Computed values

Q: What does DFT (r2SCAN) give for AgF$_{6}$NaPb in P4$_{2}$nm?
A: The electrons per atom (filled shells, Ag 4d) is 9.9, the band centre from the valence band top (filled shells, Ag 4d) is -0.75 eV, the electrons per atom (filled shells, Pb 6s) is 0.8, the band centre from the valence band top (filled shells, Pb 6s) is -8.43 eV, the electrons per atom (filled shells, Pb 6p) is 0.7 and the band centre from the valence band top (filled shells, Pb 6p) is -5.28 eV.

Q: What does r²SCAN+rVV10 give for Cl$_{8}$N$_{4}$P$_{4}$ in P4$_{2}$/n?
A: The electrons per atom (filled shells, P 3p) is 1.5, the band centre from the valence band top (filled shells, P 3p) is -5.95 eV, the electrons per atom (filled shells, N 2p) is 4.4, the band centre from the valence band top (filled shells, N 2p) is -2.97 eV, the electrons per atom (filled shells, Cl 3p) is 5.2 and the band centre from the valence band top (filled shells, Cl 3p) is -2.68 eV.

Task: estimate the DFT (r2SCAN) result for InLiPdRh in F-43m.
Answer: electrons per atom (filled shells, Rh 4d) 8.6, band centre from the Fermi level (filled shells, Rh 4d) -1.59 eV, electrons per atom (filled shells, Pd 4d) 9.4, band centre from the Fermi level (filled shells, Pd 4d) -2.78 eV, electrons per atom (filled shells, In 5s) 1.1 and band centre from the Fermi level (filled shells, In 5s) -5.98 eV

Task: estimate the DFT (r2SCAN) result for ZnSn2F6 in P21/c.
Answer: electrons per atom (filled shells, F 2p) 5.7 and band centre from the valence band top (filled shells, F 2p) -3.77 eV

Task: estimate the DFT (r2SCAN) result for Y2RuAu in Fm-3m.
Answer: electrons per atom (filled shells, Y 4d) 2.1, band centre from the Fermi level (filled shells, Y 4d) -2.40 eV, electrons per atom (filled shells, Ru 4d) 7.6, band centre from the Fermi level (filled shells, Ru 4d) -1.64 eV, electrons per atom (filled shells, Au 5d) 9.5 and band centre from the Fermi level (filled shells, Au 5d) -5.27 eV

Q: What does DFT (r2SCAN) give for BiCmV$_{2}$O$_{8}$ in I-4m2?
A: The electrons per atom (filled shells, Cm 5f) is 7.1, the band centre from the valence band top (filled shells, Cm 5f) is -0.53 eV, the electrons per atom (filled shells, V 3d) is 2.9, the band centre from the valence band top (filled shells, V 3d) is -3.65 eV, the electrons per atom (filled shells, O 2p) is 4.8 and the band centre from the valence band top (filled shells, O 2p) is -2.68 eV.

Q: What does DFT (r2SCAN) give for BeCsF$_{6}$Gd in P2$_{1}$/m?
A: The electrons per atom (filled shells, F 2p) is 5.6 and the band centre from the valence band top (filled shells, F 2p) is -1.48 eV.

Q: What does DFT (r2SCAN) give for LaRuGa in C2/m?
A: The electrons per atom (filled shells, Ga 4s) is 1.2, the band centre from the Fermi level (filled shells, Ga 4s) is -6.50 eV, the electrons per atom (filled shells, Ga 4p) is 2.0 and the band centre from the Fermi level (filled shells, Ga 4p) is -2.27 eV.

Q: What does DFT (r2SCAN) give for CuHfS$_{4}$Sn in Imma?
A: The electrons per atom (filled shells, Cu 3d) is 9.7, the band centre from the Fermi level (filled shells, Cu 3d) is -2.19 eV, the electrons per atom (filled shells, Hf 5d) is 2.6, the electrons per atom (filled shells, Sn 5s) is 1.5, the band centre from the Fermi level (filled shells, Sn 5s) is -6.75 eV and the electrons per atom (filled shells, Sn 5p) is 1.8.

Task: estimate the DFT (r2SCAN) result for La3NiPd in P21/m.
Answer: electrons per atom (filled shells, Pd 4d) 9.2 and band centre from the Fermi level (filled shells, Pd 4d) -3.41 eV

Task: estimate the DFT (r2SCAN) result for Fe$_{7}$Ir in I4/mmm.
Answer: electrons per atom (filled shells, Fe 3d) 6.7, band centre from the Fermi level (filled shells, Fe 3d) -2.46 eV, electrons per atom (filled shells, Ir 5d) 8.1 and band centre from the Fermi level (filled shells, Ir 5d) -3.27 eV

Q: What does DFT (r2SCAN) give for La3Fe2Ge2N3 in I4/mmm?
A: The electrons per atom (filled shells, La 5d) is 1.5, the band centre from the Fermi level (filled shells, La 5d) is -2.75 eV, the electrons per atom (filled shells, La 4f) is 0.2, the band centre from the Fermi level (filled shells, La 4f) is -2.17 eV, the electrons per atom (filled shells, Fe 3d) is 6.8 and the band centre from the Fermi level (filled shells, Fe 3d) is -2.52 eV.

Q: What does DFT (r2SCAN) give for NiRhPt in Cm?
A: The electrons per atom (filled shells, Ni 3d) is 8.7, the band centre from the Fermi level (filled shells, Ni 3d) is -2.19 eV, the electrons per atom (filled shells, Rh 4d) is 8.2, the band centre from the Fermi level (filled shells, Rh 4d) is -2.95 eV, the electrons per atom (filled shells, Pt 5d) is 8.9 and the band centre from the Fermi level (filled shells, Pt 5d) is -3.78 eV.

Q: What does r²SCAN+rVV10 give for C$_{11}$H$_{11}$NO$_{4}$ in P-1?
A: The electrons per atom (filled shells, N 2p) is 3.5 and the band centre from the valence band top (filled shells, N 2p) is -7.00 eV.

Q: What does DFT (r2SCAN) give for Ni6Ga2B in Fm-3m?
A: The electrons per atom (filled shells, Ni 3d) is 8.8, the band centre from the Fermi level (filled shells, Ni 3d) is -2.35 eV, the electrons per atom (filled shells, Ga 4s) is 1.3, the band centre from the Fermi level (filled shells, Ga 4s) is -7.58 eV, the electrons per atom (filled shells, Ga 4p) is 2.4 and the band centre from the Fermi level (filled shells, Ga 4p) is -4.41 eV.

Task: estimate the r²SCAN+rVV10 result for Se$_{4}$SnTe in P2/m.
Answer: electrons per atom (filled shells, Sn 5s) 1.3, band centre from the Fermi level (filled shells, Sn 5s) -7.93 eV, electrons per atom (filled shells, Sn 5p) 2.1, electrons per atom (filled shells, Te 5s) 2.0, band centre from the Fermi level (filled shells, Te 5s) -11.41 eV and electrons per atom (filled shells, Te 5p) 3.2

Q: What does DFT (r2SCAN) give for GaNb$_{3}$O$_{24}$P$_{6}$ in R3?
A: The electrons per atom (filled shells, P 3p) is 1.0, the band centre from the valence band top (filled shells, P 3p) is -5.14 eV, the electrons per atom (filled shells, O 2p) is 5.0 and the band centre from the valence band top (filled shells, O 2p) is -2.88 eV.

Task: estimate the DFT (r2SCAN) result for Ag$_{2}$AuSc in I-4m2.
Answer: electrons per atom (filled shells, Sc 3d) 1.9, band centre from the Fermi level (filled shells, Sc 3d) -2.35 eV, electrons per atom (filled shells, Ag 4d) 9.8, band centre from the Fermi level (filled shells, Ag 4d) -5.11 eV, electrons per atom (filled shells, Au 5d) 9.7 and band centre from the Fermi level (filled shells, Au 5d) -4.84 eV

Q: What does DFT (r2SCAN) give for Ag$_{2}$InLa$_{2}$ in P4/mbm?
A: The electrons per atom (filled shells, La 5d) is 2.2, the band centre from the Fermi level (filled shells, La 5d) is -1.94 eV, the electrons per atom (filled shells, La 4f) is 0.2, the band centre from the Fermi level (filled shells, La 4f) is -1.57 eV, the electrons per atom (filled shells, Ag 4d) is 9.7 and the band centre from the Fermi level (filled shells, Ag 4d) is -5.38 eV.

Task: estimate the DFT (r2SCAN) result for Ba$_{2}$KO$_{6}$Re in P2$_{1}$/c.
Answer: electrons per atom (filled shells, K 3p) 5.9, band centre from the valence band top (filled shells, K 3p) -11.48 eV, electrons per atom (filled shells, Ba 5p) 5.9, band centre from the valence band top (filled shells, Ba 5p) -10.62 eV, electrons per atom (filled shells, Re 5d) 3.8 and band centre from the valence band top (filled shells, Re 5d) -4.47 eV

Q: What does DFT (r2SCAN) give for Rb2TiSi3O9 in P63/m?
A: The electrons per atom (filled shells, Rb 4p) is 6.0, the band centre from the valence band top (filled shells, Rb 4p) is -8.71 eV, the electrons per atom (filled shells, Ti 3d) is 1.9, the band centre from the valence band top (filled shells, Ti 3d) is -3.28 eV, the electrons per atom (filled shells, Si 3p) is 0.9 and the band centre from the valence band top (filled shells, Si 3p) is -4.36 eV.

Q: What does r²SCAN+rVV10 give for Cs2PtBr4Cl2 in I4/mmm?
A: The electrons per atom (filled shells, Cs 5p) is 6.0, the band centre from the valence band top (filled shells, Cs 5p) is -6.42 eV, the electrons per atom (filled shells, Pt 5d) is 8.2, the band centre from the valence band top (filled shells, Pt 5d) is -3.42 eV, the electrons per atom (filled shells, Br 4p) is 5.4 and the band centre from the valence band top (filled shells, Br 4p) is -1.53 eV.

Q: What does r²SCAN+rVV10 give for C$_{22}$H$_{18}$O$_{8}$Zn in C2?
A: The electrons per atom (filled shells, Zn 3d) is 10, the band centre from the valence band top (filled shells, Zn 3d) is -5.31 eV, the electrons per atom (filled shells, H 1s) is 0.6, the band centre from the valence band top (filled shells, H 1s) is -6.65 eV, the electrons per atom (filled shells, C 2p) is 2.7 and the band centre from the valence band top (filled shells, C 2p) is -5.20 eV.

Q: What does DFT (r2SCAN) give for Sc2InGe2 in P4/mbm?
A: The electrons per atom (filled shells, Sc 3d) is 1.9, the band centre from the Fermi level (filled shells, Sc 3d) is -2.21 eV, the electrons per atom (filled shells, In 5s) is 1.1, the band centre from the Fermi level (filled shells, In 5s) is -6.47 eV, the electrons per atom (filled shells, In 5p) is 2.2 and the band centre from the Fermi level (filled shells, In 5p) is -4.10 eV.

Task: estimate the DFT (r2SCAN) result for NaHoS2 in R-3m.
Answer: electrons per atom (filled shells, Ho 5d) 1.8, electrons per atom (filled shells, S 3p) 4.9 and band centre from the valence band top (filled shells, S 3p) -1.58 eV

Q: What does DFT (r2SCAN) give for As$_{2}$C$_{3}$N$_{3}$Zr$_{8}$ in P-3m1?
A: The electrons per atom (filled shells, Zr 4d) is 2.7, the band centre from the Fermi level (filled shells, Zr 4d) is -3.39 eV, the electrons per atom (filled shells, C 2p) is 3.3, the band centre from the Fermi level (filled shells, C 2p) is -2.98 eV, the electrons per atom (filled shells, As 4s) is 1.5 and the band centre from the Fermi level (filled shells, As 4s) is -11.26 eV.

Q: What does DFT (r2SCAN) give for GeMg$_{2}$P$_{2}$Rh$_{5}$ in P4/mbm?
A: The electrons per atom (filled shells, P 3p) is 3.5 and the band centre from the Fermi level (filled shells, P 3p) is -6.15 eV.

Q: What does r²SCAN+rVV10 give for PbGdCuSe3 in Cmcm?
A: The electrons per atom (filled shells, Cu 3d) is 9.7, the band centre from the valence band top (filled shells, Cu 3d) is -1.89 eV, the electrons per atom (filled shells, Se 4p) is 4.7 and the band centre from the valence band top (filled shells, Se 4p) is -2.67 eV.

Task: estimate the DFT (r2SCAN) result for Fe$_{14}$SiW in Cmmm.
Answer: electrons per atom (filled shells, W 5d) 5.1, band centre from the Fermi level (filled shells, W 5d) -3.50 eV, electrons per atom (filled shells, Fe 3d) 6.8, band centre from the Fermi level (filled shells, Fe 3d) -2.45 eV, electrons per atom (filled shells, Si 3p) 3.3 and band centre from the Fermi level (filled shells, Si 3p) -4.64 eV

Q: What does DFT (r2SCAN) give for C$_{3}$Fe$_{17}$Gd$_{2}$ in R-3m?
A: The electrons per atom (filled shells, C 2p) is 3.4 and the band centre from the Fermi level (filled shells, C 2p) is -4.51 eV.

Task: estimate the DFT (r2SCAN) result for GePt$_{3}$Si$_{2}$ in P2$_{1}$/m.
Answer: electrons per atom (filled shells, Si 3p) 2.7 and band centre from the Fermi level (filled shells, Si 3p) -4.93 eV

Task: estimate the DFT (r2SCAN) result for TiNbNi2 in P4/mmm.
Answer: electrons per atom (filled shells, Ti 3d) 3.0, band centre from the Fermi level (filled shells, Ti 3d) -2.72 eV, electrons per atom (filled shells, Nb 4d) 4.3, band centre from the Fermi level (filled shells, Nb 4d) -2.26 eV, electrons per atom (filled shells, Ni 3d) 8.8 and band centre from the Fermi level (filled shells, Ni 3d) -2.58 eV